Simulation summary

gas-phase electron-impact dissociative ionization TiF(NH$_{2}$) + e⁻ → F⁺ + Ti(NH$_{2}$) + 2e⁻
functional: PBE0-D3(BJ)//ωB97X-D3(BJ)
remark: not checked against measurements
0 K thermochemical threshold energy: 23.76 eV

ion-pair production in the gas phase (e + Ta(OH)$_{4}$ → Ta(OH)$_{3}$⁺ + OH⁻ + e)
functional: ωB97M-V//ωB97X-D3(BJ)
remark: not checked against measurements
0 K thermochemical threshold energy: 9.00 eV

reaction TiCl$_{4}$(OH$_{2}$)(g) + e⁻ → TiCl$_{3}$(OH$_{2}$)⁺(g) + Cl⁻(g) + e⁻
functional: PBE0-D3(BJ)//ωB97X-D3(BJ)
remark: not checked against measurements
0 K thermochemical threshold energy: 7.28 eV

dissociative attachment process e + NH$_{2}$OH → H + HONH⁻ in the gas phase, parent molecule: hydroxylamine
functional: B2GP-PLYP-D3(BJ)//ωB97X-D3(BJ)
remark: not checked against measurements
0 K thermochemical threshold energy: 3.49 eV

gas-phase dissociative electron attachment e⁻ + GaH(OEt) → Ga(OEt) + H⁻
functional: CCSD(T)//ωB97X-D3(BJ)
remark: not checked against measurements
0 K thermochemical threshold energy: 0.30 eV

gas-phase dissociative ionization e⁻ + ZnCl(StBu) → ZnCl⁺ + StBu + 2 e⁻
functional: PBE0-D3(BJ)//ωB97X-D3(BJ)
remark: not checked against measurements
0 K thermochemical threshold energy: 12.29 eV

the gas-phase dissociative ionization e⁻ + InEt(hmds) → InEt⁺ + hmds + 2 e⁻, hmds: bis(trimethylsilyl)amido
functional: ωB97M-V//ωB97X-D3(BJ)
remark: not checked against measurements
0 K thermochemical threshold energy: 9.08 eV

gas-phase dissociative ionization e⁻ + ZnMe2(py) → ZnMe(py) + CH3⁺ + 2 e⁻, py: pyridine
functional: ωB97M-V//ωB97X-D3(BJ)
remark: not checked against measurements
0 K thermochemical threshold energy: 12.78 eV

dissociative ionization of gas-phase SiHFBrI by electron impact to give SiHFI⁺ + Br + 2e⁻
functional: r²SCAN-D4//ωB97X-D3(BJ)
remark: not checked against measurements
0 K thermochemical threshold energy: 11.78 eV

gas-phase dissociative ionization e⁻ + TaEtCl2 → TaEtCl⁺ (rearranged) + Cl + 2 e⁻
functional: r²SCAN-D4//ωB97X-D3(BJ)
remark: not checked against measurements; a ground state's spin is unsure
0 K thermochemical threshold energy: 11.66 eV

gas-phase dissociative electron attachment e⁻ + Hguan → CH3CHNC(N(CH3)2)NHCH(CH3)2⁻ + CH3, parent molecule: N,N'-diisopropyl-N'',N''-dimethylguanidine
functional: PBE0-D3(BJ)//ωB97X-D3(BJ)
remark: not checked against measurements
0 K thermochemical threshold energy: 3.14 eV

gas-phase dissociative electron attachment e⁻ + Ta(NtBu)(OH) → Ta(OH)⁻ + NtBu
functional: r²SCAN-D4//ωB97X-D3(BJ)
remark: not checked against measurements
0 K thermochemical threshold energy: 5.53 eV

gas-phase dissociative electron attachment e⁻ + GeMe3(OH) → GeMe2(OH) + CH3⁻
functional: r²SCAN-D4//ωB97X-D3(BJ)
remark: not checked against measurements
0 K thermochemical threshold energy: 3.25 eV

gas-phase DEA reaction SiI$_{4}$ + e⁻ → SiI$_{3}$ + I⁻
functional: B2GP-PLYP-D3(BJ)//ωB97X-D3(BJ)
remark: not checked against measurements
0 K thermochemical threshold energy: -0.12 eV

the gas-phase dissociative ionization e⁻ + MoSF → MoS + F⁺ + 2 e⁻
functional: CCSD(T)//ωB97X-D3(BJ)
remark: not checked against measurements; some of this molecule's thresholds have a large triples correction
0 K thermochemical threshold energy: 23.03 eV

the gas-phase dissociative electron attachment e⁻ + InH2(NMe2) → InH(NMe2) + H⁻
functional: B2GP-PLYP-D3(BJ)//ωB97X-D3(BJ)
remark: not checked against measurements
0 K thermochemical threshold energy: 2.46 eV

the gas-phase dissociative electron attachment e⁻ + Sb(SiH3) → Sb + SiH3⁻
functional: PBE0-D3(BJ)//ωB97X-D3(BJ)
remark: not checked against measurements
0 K thermochemical threshold energy: 0.92 eV

gas-phase dissociative ionization e⁻ + TiCpMe → TiMe⁺ + Cp + 2 e⁻
functional: ωB97M-V//ωB97X-D3(BJ)
remark: not checked against measurements; unsure, as CCSD(T) disagrees
0 K thermochemical threshold energy: 10.59 eV

gas-phase electron-impact dissociative ionization SiFCl$_{2}$I + e⁻ → Cl⁺ + SiFClI + 2e⁻
functional: ωB97M-V//ωB97X-D3(BJ)
remark: not checked against measurements
0 K thermochemical threshold energy: 17.71 eV

the gas-phase dissociative ionization e⁻ + AlH(nPr) → AlH + nPr⁺ (rearranged) + 2 e⁻
functional: B2GP-PLYP-D3(BJ)//ωB97X-D3(BJ)
remark: not checked against measurements
0 K thermochemical threshold energy: 8.94 eV

the gas-phase dissociative ionization e⁻ + LuH2 → LuH + H⁺ + 2 e⁻
functional: r²SCAN-D4//ωB97X-D3(BJ)
remark: not checked against measurements
0 K thermochemical threshold energy: 16.19 eV

gas-phase dissociative electron attachment e⁻ + AlMe(PH3) → Al(PH3)⁻ + CH3
functional: CCSD(T)//ωB97X-D3(BJ)
remark: not checked against measurements
0 K thermochemical threshold energy: 2.41 eV

gas-phase ion-pair formation e⁻ + tBuNH2 → NHtBu⁺ (rearranged) + H⁻ + e⁻, parent molecule: tert-butylamine
functional: ωB97M-V//ωB97X-D3(BJ)
remark: not checked against measurements
0 K thermochemical threshold energy: 8.40 eV

dissociative ionization of gas-phase SiFBrI$_{2}$ by electron impact to give SiFBrI⁺ + I + 2e⁻
functional: CCSD(T)//ωB97X-D3(BJ)
remark: not checked against measurements
0 K thermochemical threshold energy: 10.69 eV

dissociative attachment process e + HO$_{2}$ → H + O$_{2}$⁻ in the gas phase, parent molecule: hydroperoxyl radical
functional: r²SCAN-D4//ωB97X-D3(BJ)
remark: not checked against measurements
0 K thermochemical threshold energy: 1.66 eV

gas-phase dissociative electron attachment e⁻ + Nb(NtBu)(OH)2 → Nb(NtBu)(OH)⁻ + OH
functional: r²SCAN-D4//ωB97X-D3(BJ)
remark: not checked against measurements; a ground state's spin is unsure
0 K thermochemical threshold energy: 4.42 eV

gas-phase dissociative ionization e⁻ + Mo(C4H6) → Mo + 1,3-C4H6⁺ + 2 e⁻, ligand: butadiene
functional: CCSD(T)//ωB97X-D3(BJ)
remark: not checked against measurements; a large triples correction; a ground state's spin is unsure
0 K thermochemical threshold energy: 10.20 eV

the gas-phase dissociative ionization e⁻ + AuMe(CO) → Au(CO) + CH3⁺ + 2 e⁻
functional: CCSD(T)//ωB97X-D3(BJ)
remark: not checked against measurements
0 K thermochemical threshold energy: 13.29 eV

I⁻ + GeOI⁺ (rearranged) ion-pair channel of gas-phase GeOI$_{2}$ under electron impact
functional: ωB97M-V//ωB97X-D3(BJ)
remark: not checked against measurements
0 K thermochemical threshold energy: 7.00 eV

PH$_{2}$⁻ + PH$_{2}$ channel of DEA to gaseous P$_{2}$H$_{4}$, parent molecule: diphosphane
functional: CCSD(T)//ωB97X-D3(BJ)
remark: not checked against measurements
0 K thermochemical threshold energy: 1.15 eV

gas-phase ion-pair formation e⁻ + MeOH → OCH3⁺ (rearranged) + H⁻ + e⁻, parent molecule: methanol
functional: B2GP-PLYP-D3(BJ)//ωB97X-D3(BJ)
remark: not checked against measurements
0 K thermochemical threshold energy: 10.99 eV

the gas-phase dissociative ionization e⁻ + ZnMe(OEt) → ZnMe⁺ + OEt + 2 e⁻
functional: ωB97M-V//ωB97X-D3(BJ)
remark: not checked against measurements; a structure keeps a stray imaginary mode
0 K thermochemical threshold energy: 10.92 eV